Calculated properties

4H-carborundum (P6_3mc), carbon self-interstitial adjacent to a sulfur-for-carbon substitution, on the quasi-cubic site of C, net spin 1 μB at charge +3 and 0 μB at charge +2, in a metastable form at charge +2; DD-r²SCAN (remark: the pair isn't bound at some charges); total mass-weighted distortion ΔQ (+3/+2) 2.14 amu^½ Å; largest atomic displacement between the +3 and +2 charge states 0.47 Å